## gold indium hafnium oxide AuInHfO₅ [No. 160]
r2SCAN results
ΔHf: -1.73 eV atom⁻¹

## CuGeC [No. 143]
r2SCAN results
ΔHf: 0.07 eV atom⁻¹